First-principles data

TlCuSn2S4 in Cmcm, 119Sn Mössbauer spectrum by r2SCAN -> isomer shift (IS) at the Sn site relative to CaSnO<sub>3</sub> or SnO<sub>2</sub> 2.68 mm/s, quadrupolar splitting for Sn -0.28 mm/s, principal component of the electric field gradient at the tin site 3.21 ×10²¹ V/m², EFG asymmetry parameter η at the Sn site 0.46